* fluorinated silicate glass (SiOF) containing 7 at.% F (Si₃₆F₈O₆₈ cell), reaction Si-F + H2O → Si-OH + HF of one molecule with one Si-F bond, at one 1.58 Å bond picked for a low transition state, with the attacked Si bonded to 1 F and 3 O, and the leaving F to 1 Si, with the molecule beside it, before it reacts: r2SCAN+rVV10 (remark: the glass is a bond-switching model) interatomic distance from the attacked Si center to the leaving-group F 1.70 Å, Si–O_mol distance at the attacked Si 1.83 Å, separation of the migrating hydrogen from the molecule-derived oxygen 0.97 Å, d(F_leaving–H_transferred) 2.01 Å